r2SCAN meta-GGA run on NaCuO (space group I4/mmm) (remark: without LO-TO splitting) finished: top optical phonon = 605 cm⁻¹
r²SCAN+rVV10 run on NaCa2YO4 (space group Pmmm) finished: net moment = 0.00 μB per atom
r2SCAN meta-GGA run on Os2GaP (space group P21), no spin finished: calculated band gap = 0.32 eV
r2SCAN meta-GGA run on ZrMo4Tc4 (space group I4/mmm) finished: net moment = 0.00 μB per atom
r²SCAN+rVV10 run on NaIrS2 (space group P63/mmc) finished: density = 6.44 g/cm³, energy above competing phases = 26 meV/atom, cohesive energy = 4.55 eV/atom
r2SCAN meta-GGA run on CaZn2 (space group Imma) finished: share of sunlight that a flat surface absorbs = 32 %, plasmonic quality −ε1/ε2 at 555 nm = 0.77, reflectance at 555 nm = 68 %, transmittance of daylight through a film 10 nm thick = 26 %, contrast of the reflectance between polarisations at 555 nm = 10 points, ratio of the second-greatest to the greatest of the three principal plasma energies = 0.93
HSE06 with spin-orbit coupling where it matters run on SrMg5Sb2As2 (space group P-3m1), carriers: electrons finished: mean electron mass = 0.33 electron masses
r²SCAN, static, by perturbation theory run on zinc-blende boron phosphide (space group F-43m) finished: powder-averaged static d = 8.71 pm/V, largest static d for like polarisations = 11.90 pm/V